DFT results

According to r2SCAN+rVV10, the reaction O-ZrCl3* + H2O + H2O → O-ZrCl2(OH)* + HCl + H2O (co-reactant's ligand exchange; following O-H* + ZrCl4 → O-ZrCl3* + HCl; the grafted Zr is bonded to one O and one OH of the surface) on α-cristobalite SiO2(101) with 4.9 single silanols per nm² (1.63 nm² cell) has a lower-bound estimate of the transition structure's imaginary frequency of 43 cm⁻¹.

At the r2SCAN+rVV10 level, the etch step (*Si)2(*SiH)SiH + H2O(g) + H2O(g) → (*Si)2SiH(OH) + *SiH2 + H2O(g) (H2O breaking the Si-Si dimer bond, with a second H2O as the proton's relay) on H-terminated Si(100)-(2×1), one H per dimer atom (periodic surface cell, 1.18 nm² in area) shows a lower-bound estimate of the imaginary harmonic frequency at the transition state of 171 cm⁻¹.